DFT results

V3MoC4 (Pm-3m) by r²SCAN → volumetric mass density 6.61 g/cm^3, signed distance to the hull of all other phases (positive above) 139 meV atom⁻¹, cohesive energy (E_coh) 6.62 eV per atom, DOS at the Fermi level 0.55 per eV per atom